According to PBEsol, SiC: 4H-SiC with 3 C added and 1 Si removed, structure 3c0856 has a total energy change from the initial state of -2.78 eV.
At the DFT (r2SCAN) level, HfO2: monoclinic HfO2 with 1 O and 2 Ta added, and 2 Hf removed, in charge state +1, structure 980aeb shows a total energy change from the initial state of -2.28 eV.
At the PBEsol level, Si: silicon with 1 C and 2 Si added, structure 459b18 shows a total energy change from the initial state of 0.90 eV.
According to PBEsol, Al2O3: the α-Al2O3(0001) surface with 2 Cl and 2 H added, structure 9a2cb5 has a total energy change from the initial state of -1.42 eV.
At the PBEsol level, SiO2: α-quartz with 1 F and 2 H added, in charge state −1, structure 91716b shows a total energy change from the initial state of -1.70 eV.